First-principles data

Formula	Symmetry	Case	Theory	Remark	Result	lab value
tetragonal antiperovskite Li₂HOCl	-	-	rVV10	without LO-TO splitting	highest zone-center phonon frequency 3644 cm⁻¹	-
InSi₂	No. 166	same cell size and shape as InGa₂	HSE	-	calculated band gap 0.0 eV	-
RbMgSbCl₆	No. 149	-	GGA-PBEsol	-	static dielectric constant 9	-
ThSe₂Cl₂	No. 12	-1.5% isotropic strain within the (001) plane	MACE-MPA-0+D3(BJ) (machine-learned potential)	-	lowest optical phonon at the zone centre (negative if imaginary) 52.12 cm⁻¹	-
NiRhF₆	No. 148	+1.2% isotropic strain within the (0001) plane	r²SCAN	without LO-TO splitting	highest zone-center phonon frequency 566 cm⁻¹	-
Sc₂AlGaN₄	No. 160	-	CAM-B3LYP	-	calculated smallest direct gap 6.044 eV	-
MgZn4S5	I-4	-	GGA-PBEsol	-	formation energy -0.9 eV per atom	-
TiReSeTe₃	No. 156	-	HSE	-	density of states within about 0.2 eV of the Fermi level 0.315 states/eV per atom; spin polarisation near the Fermi level 10.43 %	-
SnGe2S6	C2/c	-	r²SCAN	doubtful	hole mass (harmonic mean over directions) 1.498 m_e	-
Co₂Sn₂Ge	No. 164	-	HSE	-	lowest optical phonon at the zone centre (negative if imaginary) 78.93 cm⁻¹	-
IrPtCu	No. 129	-	MACE-MPA-0 (machine-learned potential)	without LO-TO splitting	highest zone-center phonon frequency 227 cm⁻¹	-
fluorite-type CrO₂	No. 225	-	HSE	-	largest spin moment on one atom 2.071 μB	-
Ca₄H₆BrCl	No. 12	-	r2SCAN+D3(BJ)	-	static dielectric constant 13	-
MnNbAl	P63/mmc	on the lattice of TiNbAl	LDA	doubtful	density of states within about 0.2 eV of the Fermi level 0.842 states/eV per atom	-
Ta₂O₅	No. 59	uniaxial ε_[010] = +3%, ε⊥ = 0	vdW-DF-cx	-	calculated band gap 2.2 eV	Ta2O5 (phase not stated): band gap = 4.0 eV (n-type)
In₂Ga₂AlAs₂Sb₃	No. 8	-	LDA	-	energy of mixing from Ga4AlAs2Sb3 and In4AlAs2Sb3 in the Cm structure 3.570 meV/atom	-
antiperovskite Li₃SeF	-	-	HSE	-	calculated band gap 5.1 eV	-
Cs₂KCo₃Se₆	No. 12	+2.4% isotropic strain within the (100) plane	HSE	without LO-TO splitting	highest zone-center phonon frequency 284 cm⁻¹	-
Cu₂ZnI₄	No. 111	-	LDA	-	volume 28 Å³ per atom	-
NaBiSSe	R3m	-	SCAN+rVV10	-	volume 25 Å³ per atom	-
Ba₃SrAg₄Se₆	No. 8	(100)-plane biaxial strain: -1.5%, cell clamped out of plane	HSE	-	mean distance to the nearest neighbour 2.842 Å; shortest distance from Sr to its first shell of neighbours 3.075 Å; longest distance from Sr to its first shell of neighbours 3.183 Å	-
IrAuSn₄	No. 123	-	r2SCAN-L	-	density of states within about 0.4 eV of the Fermi level 0.435 states/eV per atom	-
Mg₂CdI₆	No. 12	-	r2SCAN+D4	-	volume 36 Å³ per atom	-
V3InC2	P63/mmc	-	HSE	-	calculated band gap 0.0 eV	-
HfPb2GeO8	Cmm2	on the lattice of HfSn2GeO8	TPSSh	-	calculated band gap 2.0 eV	-
Ag₂AuTlTiS₄	No. 111	-	optB88-vdW	-	volume 26 Å³ per atom	-
Ba2LaTaO6	R-3	-1.2% biaxial strain in the (10-10) plane	GGA-PBEsol	without LO-TO splitting	highest zone-center phonon frequency 778 cm⁻¹	-
VTi₂Se₆	No. 148	-	HSE06+D3(BJ)	-	density of states within about 0.2 eV of the Fermi level 0.217 states/eV per atom; spin polarisation near the Fermi level 48.44 %; largest spin moment on one atom 1.625 μB	-
B2 RuAl	-	-3.6% strain applied along the [001] axis	rev-vdW-DF2	-	density of states within about 0.2 eV of the Fermi level 0.767 states/eV per atom; mean Fermi velocity 5.686 10⁵ m/s; Drude plasma energy (mean over directions) 7.886 eV; Drude plasma energy (in the basal plane) 7.814 eV; Drude plasma energy (along c) 8.028 eV; resistivity times mean free path, ρλ (mean over directions) 5.581 10⁻¹⁶ Ω m²	-
BaSr₅SPo₃Te₂	No. 8	-	PET-MAD-S 1.6 (machine-learned potential)	-	volume 38 Å³ per atom	-
Sn₂Sb₂STe₄	No. 164	-	rVV10	without LO-TO splitting	highest zone-center phonon frequency 181 cm⁻¹	-
stannite-type Cu₂HgSnS₄	-	+1.5% isotropic strain within the (001) plane	GGA-PBEsol	-	volume 21 Å³ per atom	-